Simulation summary

SnAu<sub>2</sub>La [R-3m]
functional: r2SCAN
volumetric mass density: 11.20 g cm⁻³
formation energy ΔE<sub>cp</sub> relative to the most competing phases: 7 meV per atom
E<sub>coh</sub> per atom: 4.28 eV atom⁻¹
N(E<sub>F</sub>): 0.43 per eV per atom

VO (vanadium monoxide) [C2/m]
functional: r2SCAN
largest atom-resolved magnetic moment: 2.10 μ_B
magnetisation μ<sub>0M</sub>: 0.00 T

Au<sub>5</sub>Ag<sub>3</sub>S<sub>4</sub> [P-1]
functional: HSE06
theoretical smallest direct band-gap energy E<sub>g</sub>,dir: 1.82 eV

AgK<sub>5</sub>As<sub>2</sub> [P6<sub>3</sub>/mmc]
functional: r2SCAN+rVV10
V/N: 34.0 Å^3/atom

NiAgF<sub>4</sub> [P2<sub>1</sub>/c]
functional: HSE06
V/N: 12.8 Å^3/atom

Cu<sub>2</sub>Li<sub>10</sub>BN<sub>5</sub> [P-3m1]
functional: r2SCAN
volumetric mass density: 2.30 g cm⁻³
formation energy ΔE<sub>cp</sub> relative to the most competing phases: 61 meV per atom
E<sub>coh</sub> per atom: 3.51 eV atom⁻¹

PtNi<sub>3</sub>Mn<sub>4</sub> [I4/mmm]
functional: r2SCAN
V/N: 12.7 Å^3/atom

LiBa4Sb3O12 [Im-3m]
functional: r2SCAN
magnetization M: 0.00 μB per atom